First-principles data

r2SCAN gives a random alloy of Gd0.5Y0.5NbO4 in C2/c a site-averaged size of the atomic-sphere spin moment on gadolinium of 6.88 μ_B.

r2SCAN gives a (0001) slab of rhombohedral Al3NiZr2 in R-3m, no. 166 (outermost layer 3 Al, subsurface Zr and, on the other side, outermost layer Zr, subsurface Ni) an avg. surface energy γ_s of 2.06 J/m2 and an average of the principal surface stresses (mean of both faces, tension positive) of 1.0 N/m.